Simulation summary

r2SCAN+rVV10 with independent particles and HSE06's gap, at long wavelengths predicts that chalcopyrite AlCuS<sub>2</sub> has a Δn(ω→0) in the IPA of 0.017 and an independent-particle refractive index in the long-wavelength limit of 2.38. In experiments on it, the refractive index is 2.4 (chalcopyrite). r2SCAN with independent particles and G0W0's gap, at long wavelengths predicts that Ca3MoO6 (R-3) has a Δn(ω→0) in the IPA of 0.026 and an independent-particle refractive index in the long-wavelength limit of 2.00. r2SCAN with independent particles and HSE06's gap, at long wavelengths predicts that O<sub>5</sub>PTa (Pnma) has a Δn(ω→0) in the IPA of 0.051 and an independent-particle refractive index in the long-wavelength limit of 1.79. r2SCAN with independent particles and HSE06's gap, at long wavelengths predicts that chalcopyrite LiInSe2 (I-42d) has a Δn(ω→0) in the IPA of 0.005 and an independent-particle refractive index in the long-wavelength limit of 2.34. In the lab, LiInSe2 (Pna21) shows a refractive index of 2.2522 (single crystal, at 10000 nm, middle principal value, as-grown crystal, n_Y). r2SCAN with independent particles and HSE06's gap, at long wavelengths gives BaGa<sub>2</sub>GeSe<sub>6</sub> (P1) a Δn(ω→0) in the IPA of 0.078 and an independent-particle refractive index in the long-wavelength limit of 2.53. r2SCAN with independent particles and HSE06's gap, at long wavelengths gives chalcopyrite CdP<sub>2</sub>Sn (I-42d) a Δn(ω→0) in the IPA of 0.017 and an independent-particle refractive index in the long-wavelength limit of 3.15. As measured, it has a refractive index of 3.1 (chalcopyrite, at 1600 nm). r2SCAN+U with independent particles and r2SCAN+U's gap, at long wavelengths predicts that Ti<sub>2</sub>VO<sub>4</sub> (titanium vanadium oxide) (Fdd2) has a Δn(ω→0) in the IPA of 0.103 and an independent-particle refractive index in the long-wavelength limit of 2.73. r2SCAN with independent particles and HSE06's gap, at long wavelengths gives Ca4Mg3H14 (P-62m) a Δn(ω→0) in the IPA of 0.054 and an independent-particle refractive index in the long-wavelength limit of 1.94. r2SCAN with independent particles and HSE06's gap, at long wavelengths predicts that TeSe5 (C2) has a Δn(ω→0) in the IPA of 0.946 and an independent-particle refractive index in the long-wavelength limit of 4.33. r2SCAN with independent particles and HSE06's gap, at long wavelengths predicts that α-Gd<sub>2</sub>Mo<sub>3</sub>O<sub>12</sub> has a Δn(ω→0) in the IPA of 0.091 and an independent-particle refractive index in the long-wavelength limit of 2.12. Experiment gives Gd2Mo3O12 (orthorhombic, Pba2) a refractive index of 1.8385 (single crystal, at 632.8 nm, least principal value). r2SCAN with independent particles and HSE06's gap, at long wavelengths predicts that CaZr(BO3)2 (R-3) has a Δn(ω→0) in the IPA of 0.069 and an independent-particle refractive index in the long-wavelength limit of 1.77. r2SCAN with independent particles and HSE06's gap, at long wavelengths gives Cs<sub>2</sub>P<sub>2</sub>S<sub>6</sub> (Immm) a Δn(ω→0) in the IPA of 0.190 and an independent-particle refractive index in the long-wavelength limit of 2.04.